Task: estimate the HSEsol result for In4BP3Sb2 (Cm).
Answer: average electron effective mass 0.27 m0

Task: estimate the DFT-PBEsol result for CdGa4P4Se (No. 160).
Answer: average electron effective mass 0.10 m0

Task: estimate the DFT-PBEsol result for ordered AlP0.4As0.4Sb0.2 (No. 119) (remark: doubtful).
Answer: average electron effective mass 0.42 m0

Q: What does r2SCAN-L give for Ba2SeH2 (No. 139)?
A: The average electron effective mass is 0.52 m0.

Task: estimate the DFT (r2SCAN) result for AgNa2YCl6 (No. 146).
Answer: average electron effective mass 1.03 m0

Task: estimate the DFT-PBEsol result for Cd4ZnSe5 (I-4m2).
Answer: average electron effective mass 0.06 m0

Task: estimate the rVV10 result for GaAlSe2 (P-6m2).
Answer: average electron effective mass 0.12 m0

Task: estimate the DFT-PBEsol result for SrZrP2O8 (No. 164).
Answer: average electron effective mass 0.74 m0

Task: estimate the optB86b-vdW result for Mg2CdZn3Te6 (No. 156).
Answer: average electron effective mass 0.10 m0

Q: What does DFT-PBEsol give for RbNa5H6 (No. 189)?
A: The average electron effective mass is 0.55 m0.

Task: estimate the SOGGA result for CsYLuF7 (No. 38).
Answer: average electron effective mass 0.53 m0

Task: estimate the MS0 result for P2Se5 (No. 43).
Answer: average electron effective mass 0.87 m0

Q: What does DFT-PBEsol give for PbBiO2F (P21/m)?
A: The average electron effective mass is 0.54 m0.

Q: What does DFT-PBEsol give for LiSrSb (No. 129) (remark: doubtful)?
A: The average electron effective mass is 0.16 m0.

Q: What does r2SCAN+D3(BJ) give for BeCd2S2Se (No. 44)?
A: The average electron effective mass is 0.19 m0.

Q: What does r2SCAN+D4 give for LiCa2AgBr6 (R3)?
A: The average electron effective mass is 0.41 m0.

Task: estimate the MS0 result for ordered In0.5Ga0.5BN2 (No. 160).
Answer: average electron effective mass 0.33 m0

Q: What does DFT (r2SCAN) give for AlNbO4 (No. 65)?
A: The average electron effective mass is 0.93 m0.

Task: estimate the DFT (r2SCAN) result for RbInBr3 (No. 44).
Answer: average electron effective mass 1.19 m0

Q: What does DFT-PBEsol give for Cs2PbZnF6 (Fm-3m)?
A: The average electron effective mass is 0.78 m0.

Task: estimate the PBEsol+D3(BJ) result for ordered In0.75Al0.25As0.5Sb0.25P0.25 (No. 8) (remark: doubtful: the gap is so narrow that the bands may be inverted).
Answer: average electron effective mass 0.04 m0

Task: estimate the TASK result for KRbIn2As2O (No. 8).
Answer: average electron effective mass 0.37 m0

Task: estimate the SCAN+rVV10 result for K2RhO2F (No. 164) (remark: doubtful).
Answer: average electron effective mass 3.34 m0

Task: estimate the mTASK result for FrAgO2 (No. 63) (remark: doubtful).
Answer: average electron effective mass 2.13 m0

Q: What does DFT (r2SCAN) give for ordered AgGaS0.5Te1.5 (No. 5)?
A: The average electron effective mass is 0.10 m0.

Q: What does DFT (r2SCAN) give for ordered AlAs0.4Sb0.6 (No. 119)?
A: The average electron effective mass is 0.19 m0.

Q: What does rVV10 give for Tl2ZrBr6 (No. 148)?
A: The average electron effective mass is 1.58 m0.

Task: estimate the DFT (r2SCAN) result for As2ZrO5 (No. 36).
Answer: average electron effective mass 1.02 m0

Q: What does DFT-PBEsol give for MgSc2GeO6 (R-3)?
A: The average electron effective mass is 1.05 m0.

Task: estimate the DFT-PBEsol result for LiBC4As4 (No. 215).
Answer: average electron effective mass 5.28 m0

Q: What does DFT-PBEsol give for LiThNSe (No. 166)?
A: The average electron effective mass is 0.54 m0.

Q: What does MS-B86bl give for HfGeO4 (No. 65)?
A: The average electron effective mass is 0.34 m0.